Computed values

At the SevenNet-0 (machine-learned potential) level, ordered In<sub>1.5</sub>Ga<sub>0.5</sub>O<sub>3</sub> in R3 shows a heat of formation of -1.64 eV atom⁻¹.
According to r2SCAN, Mn<sub>6</sub>SiGe<sub>2</sub> in P-62m has a density of electronic states g(E) within roughly 0.2 eV on either side of the Fermi level of 0.413 states/eV per atom, a spin polarization P close to the Fermi level of -60.19 %, a G<sub>Hill</sub> of 66.95 GPa, a modulus of elasticity (Hill average) of 171.2 GPa, a C<sub>11</sub> of 230.1 GPa and a C<sub>12</sub> of 64.75 GPa.
According to LDA, PbSnSeTe in Amm2 (+2% biaxial strain in the (010) plane) has a computed bandgap of 0.00 eV.
At the SOGGA level, NiAgScMg in F-43m shows an average volume per atom of 16.4 Å3/atom.
At the HISS level, hexagonal perovskite barium nickelate shows a computed lowest direct bandgap of 3.812 eV.
At the PBEsol level, InAl3N4 in Amm2 (-2.4% uniaxial strain along [100], other dimensions held) shows a strain energy E<sub>s</sub> of 7.424 meV atom⁻¹ and a stress along the uniaxial loading direction (positive for tension) of -8.557 GPa.
At the HSE06 level, Ga<sub>2</sub>InP<sub>2</sub>As in I-4m2 shows a computed bandgap of 1.64 eV.
According to HSE06, AlNbTi in P6<sub>3</sub>/mmc ([11-20], [1-100] shear strain component = +1.2%) has a computed bandgap of 0.00 eV.
At the PBEsol0 level, ZrCa<sub>6</sub>Se<sub>8</sub> in Fm-3m shows a computed bandgap of 3.15 eV.
According to HSEsol, Mg<sub>3</sub>BeS<sub>2</sub>Te<sub>2</sub> in R3m has a m<sub>e</sub>* of 0.26 m0.
According to r2SCAN, MgRaSbH in P3m1 has an average volume per atom of 27.4 Å3/atom.
According to PBEsol, Zr2Ti2PbSn in I4mm has an average volume per atom of 20.7 Å3/atom.
At the PBEsol level, hafnium silicate in I-4m2 shows a computed lowest direct bandgap of 4.916 eV.
At the HSE06 level, Zn2GeSiSb3P in P1 shows a computed bandgap of 0.84 eV.
According to SevenNet-0 (machine-learned potential), PbZnAg<sub>2</sub>S<sub>4</sub> in I-4 (remark: without LO-TO splitting) has a top zone-centre optical mode of 264 cm⁻¹.
According to SCAN, ordered Mo<sub>2</sub>BSn<sub>0.5</sub>Ge<sub>0.5</sub> in P-6m2 has a heat of formation of -0.17 eV atom⁻¹.
According to r2SCAN, InSb<sub>2</sub> in P-3m1 (remark: doubtful) has an ab-plane electron-phonon resistivity at 300 K of 28.70 μΩ·cm, a phonon resistivity ρ<sub>ph</sub> parallel to c at T = 300 K of 24.84 μΩ·cm, a total EPC strength λ of 1.445 and an electron mean free path λ (300 K) of 3.742 nm.
According to HSEsol, W<sub>2</sub>VTi in F-43m has an average volume per atom of 14.9 Å3/atom.
At the CAM-B3LYP level, CdZn3Te4 in P-4m2 (-0.8% biaxial strain in the (001) plane) shows a computed bandgap of 4.49 eV.
At the optB86b-vdW level, Ruddlesden-Popper Fe<sub>2</sub>Sr<sub>3</sub>O<sub>6</sub> (remark: not the ground state) shows a net magnetic moment μ of 0.76 μ_B/atom.
At the MACE-MPA-0+D3(BJ) (machine-learned potential) level, SnIn<sub>2</sub>ZnN<sub>4</sub> in I-4 (remark: without LO-TO splitting) shows a top zone-centre optical mode of 600 cm⁻¹.
At the PBEsol level, Mg<sub>2</sub>Ca<sub>2</sub>PAsI<sub>2</sub> in P2/m shows a polycrystalline transverse sound velocity of 2.519 km/s and a θ<sub>D</sub> from elastic constants of 276.9 K.
According to HLE17, Zn<sub>2</sub>CuPd in P4/mmm has a density of electronic states g(E) within roughly 0.2 eV on either side of the Fermi level of 0.290 states/eV per atom and an average v<sub>F</sub> of 10.19 10⁵ m/s.
According to HSE06, Rh<sub>3</sub>Pt in P4/mmm (lattice parameters set to PtAu<sub>3</sub> values) has a density of electronic states g(E) within roughly 0.2 eV on either side of the Fermi level of 1.159 states/eV per atom and an average v<sub>F</sub> of 4.487 10⁵ m/s.